## amorphous InGaZnO4 (a-InGaZnO4), O atom (bonded to 2 Ga and 1 Zn at 1.83 to 2.15 Å), sample 2, generated by quenching, no defect introduced
DFT-r2SCAN results
remark: such values missed their lab check; a learned potential made the glass; the sign means little, as η is near 1
¹⁷O quadrupole coupling constant (C_Q): 4.16 MHz
electric-field-gradient (EFG) asymmetry η: 0.93

## non-crystalline In–Ga–Zn oxide with [In]:[Ga]:[Zn] = 4:2:3, O atom (bonded to 1 In, 1 Ga and 1 Zn; 2.67 Å from the defect) at interstitial H (charge -1; as H on metal; nearest metals In at 1.8 Å, In at 2.1 Å, Zn at 2.5 Å, Ga at 2.5 Å and Zn at 3.2 Å)
LAK on r2SCAN geometries results
remark: such values missed their lab check; a learned potential made the glass; usually not the lowest form at this charge
¹⁷O quadrupole coupling constant (C_Q): 5.57 MHz

## non-crystalline In–Ga–Zn oxide with [In]:[Ga]:[Zn] = 2:1:2, O atom (bonded to 1 In, 1 Ga and 2 Zn at 1.84 to 2.34 Å), sample 3, generated by quenching, no defect introduced
HSE06 on r2SCAN geometries results
remark: such values missed their lab check; a learned potential made the glass
¹⁷O quadrupole coupling constant (C_Q): 4.04 MHz

## amorphous In-Ga-Zn oxide (In:Ga:Zn = 2:1:1), O atom (bonded to 1 In, 1 Ga and 1 Zn; 3.54 Å from the defect) at an O vacancy (charge 0; the missing O was bonded to 3 In and 1 Zn; nearest metals Zn at 1.7 Å, In at 1.8 Å, In at 2.2 Å, In at 2.6 Å and Zn at 3.5 Å)
HSE06 on r2SCAN geometries results
remark: such values missed their lab check; a learned potential made the glass
¹⁷O quadrupole coupling constant (C_Q): 5.64 MHz

## amorphous indium-zinc oxide (1:5 In:Zn), O atom (bonded to 4 Zn; 3.74 Å from the defect) at interstitial H (charge -1; as a hydroxyl; nearest metals Zn at 2.3 Å, Zn at 2.3 Å, In at 2.5 Å, Zn at 2.6 Å and Zn at 2.6 Å)
LAK on r2SCAN geometries results
remark: such values missed their lab check; a learned potential made the glass; it may ionize in a larger cell; metals trap two of the electrons, and in HSE06 such forms are almost never as stable as charge +1; includes a lasting rearrangement of the glass
¹⁷O quadrupole coupling constant (C_Q): -2.21 MHz

## non-crystalline In–Ga–Zn oxide with [In]:[Ga]:[Zn] = 3:1:2, O atom (bonded to 1 In and 2 Ga at 1.84 to 2.18 Å), sample 3, generated by quenching, no defect introduced
HSE06 on r2SCAN geometries results
remark: such values missed their lab check; a learned potential made the glass
¹⁷O quadrupole coupling constant (C_Q): 5.23 MHz

## non-crystalline In–Ga–Zn oxide with [In]:[Ga]:[Zn] = 2:1:3, O atom (bonded to 1 In and 3 Zn at 1.96 to 2.12 Å), sample 1, generated by quenching, no defect introduced
DFT-r2SCAN results
remark: such values missed their lab check; a learned potential made the glass
¹⁷O quadrupole coupling constant (C_Q): 1.64 MHz
electric-field-gradient (EFG) asymmetry η: 0.26

## non-crystalline In–Ga–Zn oxide with [In]:[Ga]:[Zn] = 10:1:1, O atom (of a hydroxyl; neighbours In at 2.08 Å (which has 5 O), In at 2.13 Å (6 O); H at 0.970 Å; 0.97 Å from the defect) at interstitial H (charge +1; as a hydroxyl; nearest metals In at 2.5 Å, In at 2.7 Å, Ga at 2.7 Å, In at 2.8 Å and In at 2.9 Å)
DFT-r2SCAN results
remark: such values missed their lab check; a learned potential made the glass; includes a lasting rearrangement of the glass
¹⁷O quadrupole coupling constant (C_Q): -5.66 MHz
electric-field-gradient (EFG) asymmetry η: 0.80